Calculated properties

1. amorphous SiO2 with 4.1 OH per nm², band of the O-H stretch of hydrogen-bonded OH bonded to Si (the 3rd highest in wavenumber of 3 such; one mode per cell) at the reacting site after the step O-H* + SiMe3(OMe) → O-SiMe2(OMe)* + CH4, 1.5 nm² cell: rev-vdW-DF2 (remark: one small patch, and a learned potential made the glass; the product may have lower forms) average length of the bonds undergoing the stretching vibration 1.005 Å